DFT results

O$_2$ on the clean (0001) surface of beryllium; HSE06 (VASP); O2 dissociation barrier 0.32 eV; O2 dissociative adsorption energy -8.30 eV; work function before O2 arrives 5.54 eV
O$_2$ on the oxygen-precovered (111) surface of rhodium (1/2 monolayer, +2% strain); PET-MAD (a learned potential); O2 dissociation barrier 0.00 eV; O2 dissociative adsorption energy -3.63 eV
O2 on a monolayer of Au on W(110) at +8% strain, bare; PET-MAD (a learned potential, free layers: 2, layers: 4); O2 dissociation barrier 0.00 eV; O2 dissociative adsorption energy -1.72 eV
O2 on Ru(0001), with oxygen at 1/2 ML; r2SCAN (VASP); O2 dissociation barrier 0.00 eV; O2 dissociative adsorption energy -3.70 eV; work function before O2 arrives 5.82 eV